* gaseous La(tBu)Cl2: PBE0-D3(BJ) r(La-C) between the central atom and the ligand 2.388 angstrom, r(La-Cl) between the central atom and the ligand 2.607 angstrom, IAO charge on the central La 1.08 e, atoms-in-molecules (AIM) charge of the central La atom 1.95 e